First-principles data

Compound	Space group	Functional	Formation enthalpy [eV per atom]
Al2GaP2Sb	P3m1	DFT-PBEsol	-0.3
Al2InN3	Imm2	r2SCAN+D3(BJ)	-1.1